Calculations on Si_Ga in Cu6ZnGa (P-6m2) (on 1 of 6 sublattice sites) with GGA-PBEsol yield a DOS near EF (about ±0.4 eV) of 0.295 states/eV per atom.